First-principles data

## Ba7Bi2AsO2 in I4/mmm
r²SCAN+rVV10 results
barium 5d density of states at the Fermi energy per eV per barium atom: 0.59
bismuth 6s density of states at the Fermi energy per eV per bismuth atom: 0.004
bismuth 6p density of states at the Fermi energy per eV per bismuth atom: 0.070
arsenic 4s density of states at the Fermi energy per eV per arsenic atom: 0.014
arsenic 4p density of states at the Fermi energy per eV per arsenic atom: 0.067
oxygen 2p density of states at the Fermi energy per eV per oxygen atom: 0.009

## monoclinic Cu5Ni in #8
DFT (r2SCAN) results
nickel 3d density of states at the Fermi energy per eV per nickel atom: 0.92
copper 3d density of states at the Fermi energy per eV per copper atom: 0.13